crystal, symmetry, case, theory, result
Zn2HgTe3, "Imm2, orthorhombic", -, DFT-LDA, incompressibility 52 GPa
SiSn (001), "Fmmm, orthorhombic", "H-passivated thin film, t = 11.0 Å", rev-vdW-DF2, N(E) within ~0.2 eV of E_F 0.031 states/eV per atom
Ga3InAs4, "Pmm2, orthorhombic", "neutral arsenic-on-gallium antisite (site 1 of 2), 32-atom simulation cell, with respect to the elemental phases", PET-OMat-S (machine-learned potential), formation enthalpy 1.74 eV
K2NiF4-type potassium tetrafluorocobaltate(II), -, "(001) surface plane, 13.0 Å thick", DFT (r2SCAN), N(E) within ~0.2 eV of E_F 0.573 states/eV per atom; electron spin polarization in an energy window around E_F -100 %; largest single-site spin moment (m_max) 2.745 μB
Sm2SbO2 (101), "I4/mmm, tetragonal", 3.7 Å thick, DFT (PBEsol), N(E) within ~0.2 eV of E_F 3.377 states/eV per atom; electron spin polarization in an energy window around E_F 89.30 %; largest single-site spin moment (m_max) 5.148 μB
ZnSc3C, "Cmcm, orthorhombic", -, vdW-DF3-opt2, theoretical band gap 0.00 eV
Ba2Sr2SeTe3, Cmmm, -, PBEsol+D3(BJ), mean atomic volume 36.0 Å³/atom
Ba2Mg2BiSbH2, P21/m, -, MS-PBEl, mean atomic volume 26.8 Å³/atom
Al5Ir4Ta, "P4/mmm, tetragonal", -, DFT (PBEsol), N(E) within ~0.4 eV of E_F 0.271 states/eV per atom
AlYCO, "P63mc, hexagonal", -, hybrid DFT (HSE06), a 3.434 angstrom; cell length c 10.41 angstrom; mass density 4.495 g cm⁻³; mean nearest-neighbor separation 1.996 angstrom; minimum interatomic distance 1.797 angstrom
RbO3 (rubidium ozonide), "P21/c, monoclinic", -, DFT (PBEsol), mean atomic volume 17.3 Å³/atom
Cu5Pt4Co, "P-1, triclinic", -, DFT (PBEsol), enthalpy of formation -0.08 eV/atom
Hf4Fe, I4/m, "(100) surface, 11.5 Å film", DFT (PBEsol), N(E) within ~0.2 eV of E_F 1.062 states/eV per atom; largest single-site spin moment (m_max) 0.000 μB
HfPt3S8, C2/m, "Al substituting for Pt (site 2 of 2), 1 in 9", r²SCAN+D3(BJ), a 11.08 angstrom; unit-cell parameter b 7.008 angstrom; cell length c 8.184 angstrom; average distance from the dopant site to its 6 nearest neighbors 2.410 angstrom; change in cell volume per atom -1.962 %
Bi2In2SSeTe4, "Cm, monoclinic", -, rVV10, ΔE_mix vs. Cm In4SSeTe4 and Cm Bi4SSeTe4 10.06 meV atom⁻¹
Ag3Te, Pm-3m, "neutral Te vacancy, 32-atom cell", DFT (PBEsol), N(E) within ~0.4 eV of E_F 0.265 states/eV per atom